Q: What does PBEsol give for VNiSi4 (space group R-3m, No. 166)?
A: The average DOS within approximately ±0.2 eV of the Fermi level is 0.557 states/eV per atom.

Q: What does r2SCAN give for Hf2Ta3C5 (space group R-3m, No. 166) ((0001) plane strained biaxially by -1%)?
A: The average DOS within approximately ±0.2 eV of the Fermi level is 0.244 states/eV per atom.

Task: estimate the PBE result for MgCdCo2O4 (space group Pm) (remark: doubtful).
Answer: average DOS within approximately ±0.2 eV of the Fermi level 0.205 states/eV per atom and spin polarization near E_F -88.23 %

Task: estimate the WC result for α-W2C (space group P-3m1).
Answer: average DOS within approximately ±0.2 eV of the Fermi level 0.467 states/eV per atom and mean Fermi velocity ⟨v_F⟩ 6.898 10⁵ m/s

Q: What does LDA give for fluorite-type PtIn2?
A: The average DOS within approximately ±0.2 eV of the Fermi level is 0.404 states/eV per atom and the mean Fermi velocity ⟨v_F⟩ is 10.78 10⁵ m/s.

Task: estimate the LAK result for NbWSTe3 (space group P3m1, No. 156).
Answer: average DOS within approximately ±0.2 eV of the Fermi level 0.591 states/eV per atom

Task: estimate the r2SCAN result for PdNi3Si2 (space group P-3m1) (at 6 GPa).
Answer: average DOS within approximately ±0.2 eV of the Fermi level 0.508 states/eV per atom

Task: estimate the PBE result for TiNbN2 (space group P-6m2, No. 187).
Answer: average DOS within approximately ±0.2 eV of the Fermi level 0.455 states/eV per atom, mean Fermi velocity ⟨v_F⟩ 2.229 10⁵ m/s, spin polarization near E_F -20.46 % and maximum site-projected spin moment 0.422 μ_B